Calculated properties

a film of trigonal Ta₂C (0001) on tetragonal CaMoO₄ (101) was studied in r²SCAN+rVV10 with HSE06 band edges (remark: this method failed a lab check: a barrier's change between two metals on one substrate), where its E_c − E_F at the interface equals 0.417 eV and its E_F − E_v at the interface equals 4.40 eV. a film of fcc Au (100) on tetragonal K₂UO₄ (001) was studied in r²SCAN+rVV10 with HSE06 band edges (remark: this method failed a lab check: a barrier's change between two metals on one substrate), where its E_c − E_F at the interface equals 2.43 eV and its E_F − E_v at the interface equals 0.857 eV. P63/mmc Tc(0001) on P63mc InN(0001)A was studied in r²SCAN+rVV10 with HSE06 band edges (remark: this method failed a lab check: a barrier's change between two metals on one substrate), where its E_c − E_F at the interface equals -0.258 eV and its E_F − E_v at the interface equals 0.942 eV. Within r²SCAN+rVV10 with HSE06 band edges, a film of fcc Au (111) on tetragonal Sr₂ZnN₂ (110) (remark: this method failed a lab check: a barrier's change between two metals on one substrate) is found to have an E_c − E_F at the interface of 0.465 eV and an E_F − E_v at the interface of 1.16 eV. a film of cubic TaIr₃ (110) on rhombohedral LaAlO₃ (10-14) was studied in r²SCAN+rVV10 with HSE06 band edges (remark: this method failed a lab check: a barrier's change between two metals on one substrate), where its E_c − E_F at the interface equals 1.58 eV and its E_F − E_v at the interface equals 3.67 eV. a film of fcc Au (100) on orthorhombic Ba₂PdF₆ (100) was studied in r²SCAN+rVV10 with HSE06 band edges (remark: this method failed a lab check: a barrier's change between two metals on one substrate), where its E_c − E_F at the interface equals 1.01 eV and its E_F − E_v at the interface equals 3.01 eV. monolayer SnS on a Sb (01-12) electrode was studied in r²SCAN+rVV10 with HSE06 band edges (remark: this method failed a lab check: a barrier's change between two contacts, against spectra), where its E_c − E_F at the interface equals 1.03 eV and its E_F − E_v at the interface equals 1.11 eV. Within r²SCAN+rVV10 with HSE06 band edges, Fm-3m NiSi2(110) on Fdd2 Ag2O3(010) (remark: this method failed a lab check: a barrier's change between two metals on one substrate) is found to have an E_c − E_F at the interface of 0.220 eV and an E_F − E_v at the interface of 1.48 eV. Aem2 Ta3S2(010) on P-4m2 CdZnTe2(100) [zincblende (110)] was studied in r²SCAN+rVV10 with HSE06 band edges (remark: this method failed a lab check: a barrier's change between two metals on one substrate), where its E_c − E_F at the interface equals 0.817 eV and its E_F − E_v at the interface equals 0.713 eV. Within r²SCAN+rVV10 with HSE06 band edges, a film of tetragonal CoGa₃ (001) on cubic CdSe (100) (remark: this method failed a lab check: a barrier's change between two metals on one substrate) is found to have an E_c − E_F at the interface of 0.504 eV and an E_F − E_v at the interface of 0.887 eV. Within r²SCAN+rVV10 with HSE06 band edges, a film of WC-type MoP (0001) on antifluorite Na₂O (111), lattice match 2 (remark: this method failed a lab check: a barrier's change between two metals on one substrate) is found to have an E_c − E_F at the interface of 2.69 eV and an E_F − E_v at the interface of 0.899 eV. Within r²SCAN+rVV10 with HSE06 band edges, monolayer HfSe₂ on a TaSe₂ electrode (remark: this method failed a lab check: a barrier's change between two contacts, against spectra) is found to have an E_c − E_F at the interface of 0.781 eV and an E_F − E_v at the interface of 0.355 eV. a film of cubic NbN (100) on trigonal HfSe₂ (0001) was studied in r²SCAN+rVV10 with HSE06 band edges (remark: this method failed a lab check: a barrier's change between two metals on one substrate), where its E_c − E_F at the interface equals 0.157 eV and its E_F − E_v at the interface equals 0.842 eV. a film of fcc Pt (111) on trigonal GeO₂ (10-10), lattice match 2 was studied in r²SCAN+rVV10 with HSE06 band edges (remark: this method failed a lab check: a barrier's change between two metals on one substrate), where its E_c − E_F at the interface equals 2.37 eV and its E_F − E_v at the interface equals 3.06 eV. Within r²SCAN+rVV10 with HSE06 band edges, the interface between Cr (110) and ZrO2-terminated BaZrO₃ (001) (cubic perovskite structure) is found to have an E_c − E_F at the interface of 0.924 eV. Fm-3m NbN(100) on F-43m ScPdSb(100) was studied in r²SCAN+rVV10 with HSE06 band edges (remark: this method failed a lab check: a barrier's change between two metals on one substrate), where its E_c − E_F at the interface equals 0.430 eV and its E_F − E_v at the interface equals -0.0297 eV.